{"compound": "β-Si3N4", "system": "complex formed by an O interstitial and a H interstitial, overall spin moment 0 μB when the defect charge is +1, 1 μB when it is 0", "method": "HSE06 hybrid DFT", "remark": "one charge is never the lowest (negative U); from an extrapolated curve; such values missed their lab check", "lattice relaxation energy in charge state +1, starting from the relaxed structure of charge state 0 [eV]": 2.50, "Huang–Rhys factor S for relaxation in charge state +1 from the geometry of charge state 0": 24}
{"compound": "α-Al2O3", "space_group": "R-3c", "system": "P on O's site, net spin 1 μB at charge 0 and 0 μB at charge -1", "method": "r2SCAN meta-GGA", "remark": "such values missed their lab check", "lattice relaxation energy in charge state 0, starting from the relaxed structure of charge state -1 [eV]": 1.14, "Huang–Rhys factor S for relaxation in charge state 0 from the geometry of charge state -1": 15, "effective phonon energy ħΩ in charge state 0, along the 0/-1 configuration coordinate [meV]": 65, "lattice relaxation energy in charge state -1, starting from the relaxed structure of charge state 0 [eV]": 1.17, "Huang–Rhys factor S for relaxation in charge state -1 from the geometry of charge state 0": 15, "effective phonon energy ħΩ in charge state -1, along the 0/-1 configuration coordinate [meV]": 67}